Compound; Space group; System; Theory; Remark; Isotropic ⁹¹Zr hyperfine coupling a [MHz]
ordered Hf0.5Zr0.5O2; Pc; Pt(Hf), polar orthorhombic phase, Hf and Zr in alternate (001) planes, charge -3, spin 1/2, about C1 symmetry, nucleus: Zr with 7 O at 2.07 to 2.32 Å, 3.9 Å from the atom with the most spin; r²SCAN on HSE06 geometries; "hardly checked against measurements for such a metal; this charge is never the stable one; the isotropic part is numerically unsure by about 3 MHz; the isotropic part lacks core polarization; in a test radical the isotropic part was over 25% off the all-electron value"; -6.07
monoclinic ZrO2; P21/c; Sr on Zr's site next to Ta on Zr's site, charge -2, spin 1/2, about C1 symmetry, nucleus: Zr with 7 O at 1.99 to 2.32 Å, 3.92 Å from the atom with the most spin; r²SCAN on HSE06 geometries; "hardly checked against measurements for such a metal; the isotropic part is numerically unsure by about 3 MHz; the isotropic part lacks core polarization; in a test radical the isotropic part was over 25% off the all-electron value"; 7.67
α-quartz SiO2; P3_221; (F(i) + Zr(Si)) complex, charge 0, spin 1/2, about C1 symmetry, nucleus: Zr with 4 O at 1.91 to 2.16 Å and 1 F at 2.07 Å, part of the defect, 2.16 Å from the atom with the most spin; PBEsol on HSE06 geometries; "the isotropic part is numerically unsure by about 3 MHz; the isotropic part lacks core polarization"; 15.0